{"compound": "fluorobenzoic acid", "space_group": "P2_1/c", "method": "r2SCAN+rVV10 shifted to the HSE06 gap", "refractive index at 589 nm for light polarized along b": 1.59, "n(589 nm) at 36° from the a axis": 1.85, "refractive index at 589 nm at 22° to the c axis": 1.99}
{"compound": "UAuSr2S5", "space_group": "Cmc2_1", "method": "r²SCAN", "enthalpy of formation [eV/atom]": -1.70}
{"compound": "Sn6Rh4Ba", "space_group": "I-42m", "method": "r²SCAN", "R at λ = 450 nm [%]": 51, "R at λ = 550 nm [%]": 53, "R at λ = 633 nm [%]": 52, "R at λ = 650 nm [%]": 52}
{"compound": "RbBSe3", "space_group": "P2_1/c", "method": "r2SCAN+rVV10", "elastic modulus c44 [GPa]": 9.8, "elastic modulus c55 [GPa]": 9.2, "elastic modulus c66 [GPa]": 13.0, "elastic modulus c15 [GPa]": 0.3, "elastic modulus c25 [GPa]": 1.5, "elastic modulus c35 [GPa]": -12.5}